Within r²SCAN, rubidium hexatitanate (space group No. 12) is found to have a hole effective mass along b of 2.5 m_0 and a hole effective mass at 8° from the normal to the bc plane of 23 m_0.
Within r²SCAN, KCaBe2(BO3)2F (space group P-31c) is found to have a hole effective mass m_h* in the (001) plane of 2.4 m_0.